{"formula": "Al7CuSr2", "sg": "P-4m2", "xc": "r²SCAN", "quadrupole coupling size (Cu) [MHz]": 10.2, "highest NQR line (Cu) [MHz]": 5.10}
{"formula": "GaSn", "sg": "Cmcm", "xc": "r²SCAN", "calculated band gap [eV]": 0.0}
{"formula": "Fe2SnTi", "sg": "P4/mmm", "xc": "r²SCAN", "field gradient Vzz (Sn) [×10²¹ V/m²]": 9.80, "field gradient's asymmetry (Sn)": 0.00}
{"formula": "La2Rh6P", "sg": "Fm-3m", "xc": "r²SCAN", "nearest neighbours (Rh–P) [Å]": 2.27, "nearest neighbours (La–Rh) [Å]": 3.02}
{"formula": "F6K5Tl", "sg": "C2/m", "xc": "r²SCAN", "mean Bader charge (K) [e]": 0.87, "mean Bader charge (Tl) [e]": 0.81, "mean Bader charge (F) [e]": -0.86}
{"formula": "Al2MgRu2", "sg": "P4/mbm", "xc": "r²SCAN", "width of hyperbolic range [eV]": 0.00, "mean interband ε2 from 800 to 2500 nm": 37}
{"formula": "Rh2TeSCl2", "sg": "Cm", "xc": "r2SCAN with spin–orbit coupling", "valence spin splitting [meV]": 33, "conduction spin splitting [meV]": 7, "conduction spin splitting coefficient α [eV Å]": 0.30}
{"formula": "BaF8K2Pu", "sg": "I-4m2", "xc": "r²SCAN", "volume [Å³ per atom]": 17}
{"formula": "Ta4TiW3", "sg": "Pmmm", "xc": "r²SCAN", "volume [Å³ per atom]": 17}
{"formula": "Fr2(HF2)F2", "sg": "P4/mmm", "xc": "r²SCAN", "hole mass (in the ab plane) [m_e]": 23}
{"formula": "HoO9P3", "sg": "Cc", "xc": "r²SCAN", "nearest neighbours (P–O) [Å]": 1.48, "nearest neighbours (Ho–O) [Å]": 2.21}
{"formula": "AsAuSr2", "sg": "R-3m", "xc": "r2SCAN+rVV10", "bulk modulus [GPa]": 34}